DFT results

r2SCAN+U shifted to the HSE06 gap gives SrTiF5 [C2/c] a refractive index at long wavelengths of 1.54, an electronic permittivity of 2.36, a refractive index at 589 nm of 1.55, a birefringence at long wavelengths of 0.024, a birefringence at 589 nm of 0.026 and a Abbe number of 69.

r2SCAN+rVV10 shifted to the HSE06 gap gives AcNd2Te6Tl3 [C2/m, #12] a refractive index at long wavelengths of 2.92, an electronic permittivity of 8.55, a refractive index at 589 nm of 3.39, a birefringence at long wavelengths of 0.012, a birefringence at 589 nm of 0.008 and an onset of direct absorption at 1 per μm of 2.30 eV.

r2SCAN+rVV10 shifted to the HSE06 gap gives C15H21NO2 [P-1, #2] a refractive index at long wavelengths of 1.68, an electronic permittivity of 2.84, a refractive index at 589 nm of 1.71, a birefringence at long wavelengths of 0.180, a birefringence at 589 nm of 0.200 and a Abbe number of 38.

r2SCAN shifted to the HSE06 gap gives Cs2Cd3F8 [C2/m] a refractive index at long wavelengths of 1.47, an electronic permittivity of 2.17, a refractive index at 589 nm of 1.48, a birefringence at long wavelengths of 0.012, a birefringence at 589 nm of 0.013 and a Abbe number of 69.

r2SCAN+rVV10 shifted to the HSE06 gap gives CmHCl2 [R3m, #160] a refractive index at long wavelengths of 1.97, an electronic permittivity of 3.87, a refractive index at 589 nm of 2.01, a birefringence at long wavelengths of 0.122, a birefringence at 589 nm of 0.135 and a Abbe number of 36.

r2SCAN+rVV10 shifted to the HSE06 gap gives HgCd2Cl6 [C2/m] a refractive index at long wavelengths of 1.91, an electronic permittivity of 3.65, a refractive index at 589 nm of 1.95, a birefringence at long wavelengths of 0.047, a birefringence at 589 nm of 0.049 and a Abbe number of 29.

r2SCAN shifted to the HSE06 gap predicts that CaO5Sn2 [P-1, #2] has a refractive index at long wavelengths of 1.90, an electronic permittivity of 3.62, a refractive index at 589 nm of 1.94, a birefringence at long wavelengths of 0.038, a birefringence at 589 nm of 0.037 and a Abbe number of 29.

r2SCAN shifted to the HSE06 gap+SOC predicts that At2Ca2Te [P-3m1, #164] has a refractive index at long wavelengths of 2.25, an electronic permittivity of 5.05, a refractive index at 589 nm of 2.40, a birefringence at long wavelengths of 0.012, a birefringence at 589 nm of 0.019 and an onset of direct absorption at 1 per μm of 3.29 eV.

r2SCAN shifted to the HSE06 gap predicts that SrSn(PO4)2 [P-3] has a refractive index at long wavelengths of 1.67, an electronic permittivity of 2.80, a refractive index at 589 nm of 1.69, a birefringence at long wavelengths of 0.040, a birefringence at 589 nm of 0.043 and a Abbe number of 67.

r2SCAN+rVV10 shifted to the HSE06 gap gives HfRb2Se6U2 [C2/m, #12] a refractive index at long wavelengths of 2.91, an electronic permittivity of 8.45, a refractive index at 589 nm of 1.75, a birefringence at long wavelengths of 1.079, a birefringence at 589 nm of 1.018 and an onset of direct absorption at 1 per μm of 0.99 eV.

r2SCAN+rVV10 shifted to the HSE06 gap predicts that Cl3FOs [Pmma, #51] has a refractive index at long wavelengths of 2.18, an electronic permittivity of 4.76, a refractive index at 589 nm of 2.37, a birefringence at long wavelengths of 0.258, a birefringence at 589 nm of 0.283 and an onset of direct absorption at 1 per μm of 2.29 eV.

r2SCAN+rVV10 shifted to the HSE06 gap gives FeKPuS3 [P2_1/m, #11] a refractive index at long wavelengths of 2.47, an electronic permittivity of 6.08, a refractive index at 589 nm of 3.23, a birefringence at long wavelengths of 0.701, a birefringence at 589 nm of 1.789 and an onset of direct absorption at 1 per μm of 1.86 eV.

r2SCAN+rVV10 shifted to the HSE06 gap gives C12H11N3O3 [P-1, #2] a refractive index at long wavelengths of 1.83, an electronic permittivity of 3.36, a refractive index at 589 nm of 1.91, a birefringence at long wavelengths of 0.496, a birefringence at 589 nm of 0.609 and a Abbe number of 14.

r2SCAN+U shifted to the HSE06 gap predicts that CaV3O8 [C2/m] has a refractive index at long wavelengths of 2.09, an electronic permittivity of 4.37, a refractive index at 589 nm of 2.17, a birefringence at long wavelengths of 0.067, a birefringence at 589 nm of 0.091 and an onset of direct absorption at 1 per μm of 3.12 eV.

r2SCAN+rVV10 shifted to the HSE06 gap predicts that Cs4Re6Se13 [C2/c, #15] has a refractive index at long wavelengths of 2.76, an electronic permittivity of 7.59, a refractive index at 589 nm of 3.15, a birefringence at long wavelengths of 0.094, a birefringence at 589 nm of 0.149 and an onset of direct absorption at 1 per μm of 2.13 eV.

r2SCAN+rVV10 shifted to the HSE06 gap predicts that GeHfS3 [Pnma, #62] has a refractive index at long wavelengths of 2.78, an electronic permittivity of 7.71, a refractive index at 589 nm of 3.11, a birefringence at long wavelengths of 0.186, a birefringence at 589 nm of 0.294 and an onset of direct absorption at 1 per μm of 1.92 eV.

r2SCAN shifted to the HSE06 gap+SOC gives KNa3O12Pa4 [Im-3, #204] a refractive index at long wavelengths of 1.93, an electronic permittivity of 3.71, a refractive index at 589 nm of 1.96, a Abbe number of 37, an onset of direct absorption at 1 per μm of 5.05 eV and a theoretical onset above band gap of 0.63 eV.

r2SCAN shifted to the HSE06 gap predicts that X2-erbium oxyorthosilicate has a refractive index at long wavelengths of 1.78, an electronic permittivity of 3.15, a refractive index at 589 nm of 1.79, a birefringence at long wavelengths of 0.023, a birefringence at 589 nm of 0.025 and a Abbe number of 60. When it is measured, the refractive index is 1.807 (at 589 nm, least principal value).

r2SCAN shifted to the HSE06 gap gives caesium metavanadate (CsVO3) [Pbcm, #57] a refractive index at long wavelengths of 1.83, an electronic permittivity of 3.36, a refractive index at 589 nm of 1.87, a birefringence at long wavelengths of 0.128, a birefringence at 589 nm of 0.132 and a Abbe number of 28.

r2SCAN shifted to the HSE06 gap predicts that K3Nb3O13Si2 [P-62c, #190] has a refractive index at long wavelengths of 1.98, an electronic permittivity of 3.92, a refractive index at 589 nm of 2.04, a birefringence at long wavelengths of 0.117, a birefringence at 589 nm of 0.143 and a Abbe number of 21.

r2SCAN+rVV10 shifted to the HSE06 gap predicts that W2MoSe2S4 [P3m1] has a refractive index at long wavelengths of 3.39, an electronic permittivity of 11.5, a refractive index at 589 nm of 4.18, a birefringence at long wavelengths of 0.756, a birefringence at 589 nm of 1.516 and an onset of direct absorption at 1 per μm of 1.92 eV.

r2SCAN shifted to the HSE06 gap predicts that CrFO4Y [C2/m, #12] has a refractive index at long wavelengths of 1.95, an electronic permittivity of 3.81, a refractive index at 589 nm of 2.02, a birefringence at long wavelengths of 0.118, a birefringence at 589 nm of 0.134 and a Abbe number of 18.

r2SCAN+rVV10 shifted to the HSE06 gap gives Se2Sr [Pnma, #62] a refractive index at long wavelengths of 3.80, an electronic permittivity of 14.4, a refractive index at 589 nm of 4.93, a birefringence at long wavelengths of 1.520, a birefringence at 589 nm of 3.978 and an onset of direct absorption at 1 per μm of 1.15 eV.

r2SCAN+rVV10 shifted to the HSE06 gap gives Br6PbPu [C2/m, #12] a refractive index at long wavelengths of 2.15, an electronic permittivity of 4.62, a refractive index at 589 nm of 2.17, a birefringence at long wavelengths of 0.238, a birefringence at 589 nm of 0.230 and an onset of direct absorption at 1 per μm of 1.56 eV.